DFT results

transition-state theory on rev-vdW-DF2//r2SCAN+rVV10 gives the reaction [C4H9S]* + Mo(NtBu)2(NMe2)2 → NMe2* + [C4H9S]Mo(NtBu)2(NMe2) (Mo(NtBu)2(NMe2)2 = bis(tert-butylimido)bis(dimethylamido)molybdenum) at a full inhibitor layer of butanethiol (bound by BuSH → C4H9S* + ½ H2; 5.6 per nm²) on clean TiN(100) (10 Pa gas pressure, 1.78 nm² cell) (remark: not checked against measurements; from a constrained structure, not a true saddle; the final products' energy is unknown; the reference layer relaxed to a lower form; with estimated vibrations) a log10 of the net rate per site in s⁻¹ at 150 °C, ignoring competing reactions of -105.5, a log10 of the net rate per site in s⁻¹ at 250 °C, ignoring competing reactions of -86.8 and a log10 of the net rate per site in s⁻¹ at 350 °C, ignoring competing reactions of -74.0.